DFT results

1. Cd5Zn2STe6 (space group P1, no. 1), neutral Cd vacancy (site 4 of 5), 28-atom cell: GGA-PBEsol calculated width of the largest electronic gap close to E_F 0.754 eV, calculated occupied-unoccupied gap 0.000 eV